According to PBEsol, MnCu5 (Cmmm, #65) has a K0 of 156 GPa.
At the PET-OMat-S (machine-learned potential) level, Ta2Nb2Ru5Co (P-1, #2) shows a K0 of 242 GPa.
According to PET-OMat-S (machine-learned potential), NaLi2MoO4 (I-42m, #121) (remark: doubtful: it relaxed to a cell whose proportions differ from the given one's by over 8%) has a K0 of 47 GPa.
At the PET-OMat-S (machine-learned potential) level, Sc2Ni4AlSi3 (P-4m2, #115) shows a K0 of 139 GPa.
At the PET-OMat-S (machine-learned potential) level, VSiC2 (R3m) shows a K0 of 196 GPa.
At the r²SCAN level, BaGe (P-1, #2) shows a K0 of 30 GPa.
At the Stillinger-Weber (force field) level, Hg4Cd3Se2Te5 (R3m, #160) shows a K0 of 45 GPa.
At the PET-OMat-S (machine-learned potential) level, RuRh4Si5 (Cmmm, #65) shows a K0 of 207 GPa.
At the r2SCAN+D3(BJ) level, As2Se3 (P-3m1) shows a K0 of 40 GPa. In experiments on As2Se3 (amorphous), the bulk modulus is 14 GPa.
According to SevenNet-0 (machine-learned potential), Ti3Cu5Al2 (P4/mmm, #123) has a K0 of 120 GPa.
At the PBEsol level, KTlIn2Cl4 (P2/m, #10) shows a K0 of 22 GPa.
At the HSE06 level, Mg3ZnO4 (Cmmm, #65) (lattice parameters set to Mg3MnO4 values) shows a K0 of 150 GPa.
At the PET-MAD-S 1.6 (machine-learned potential) level, KIn3Sb2Te2 (P-4m2) (remark: doubtful: the cell is unstable against strain in DFT) shows a K0 of 29 GPa.
At the PBEsol level, Lu2MoO6 (I-42m, #121) shows a K0 of 141 GPa.
According to r²SCAN, SrHOCl (C2/m) has a K0 of 34 GPa.
According to MACE-MPA-0 (machine-learned potential), Hf4MoGa (P4/mcc) has a K0 of 137 GPa.
According to PBEsol, IrNi2Cu2Al5 (P4mm) has a K0 of 168 GPa.
According to PET-OMat-S (machine-learned potential), LiZrPdAl (P-43m, #215) has a K0 of 94 GPa.
According to HSE06, Hf2CAs (P63/mmc) (on the lattice of Hf2CSb) has a K0 of 106 GPa.
At the SevenNet-l3i5 (machine-learned potential) level, InAlPBi (P3m1, #156) shows a K0 of 44 GPa.
According to SevenNet-l3i5 (machine-learned potential), CuCaAlSe3 (Cm, #8) has a K0 of 50 GPa.
According to PET-OMAD-S (machine-learned potential), Rh3Ir5 (I-4m2, #119) has a K0 of 351 GPa.
At the PET-OMat-S (machine-learned potential) level, NiRhPdGa (F-43m, #216) shows a K0 of 180 GPa.
At the SevenNet-l3i5 (machine-learned potential) level, PuAl2 (P6/mmm, #191) (remark: not the ground state) shows a K0 of 206 GPa.
At the PET-OMat-S (machine-learned potential) level, Hf4NiGaN2 (P-6m2, #187) shows a K0 of 163 GPa.
At the SevenNet-l3i5 (machine-learned potential) level, Ba2PtO2F2 (I4/mmm, #139) shows a K0 of 83 GPa.
At the r²SCAN level, Zr5SnN8 (F-43m, #216) shows a K0 of 210 GPa.
At the GFN1-xTB (tight binding) level, Ga2Al3PAs4 (Imm2, #44) shows a K0 of 64 GPa.
At the MACE-MPA-0 (machine-learned potential) level, PtNi2In (I-4m2, #119) shows a K0 of 164 GPa.
At the PET-OMat-S (machine-learned potential) level, MoB4 (Immm, #71) shows a K0 of 248 GPa.
At the PET-OMat-S (machine-learned potential) level, Hf8Ru3Au (P4/mmm, #123) shows a K0 of 144 GPa.
At the r²SCAN level, Ba3W2O9 (R-3m) shows a K0 of 111 GPa.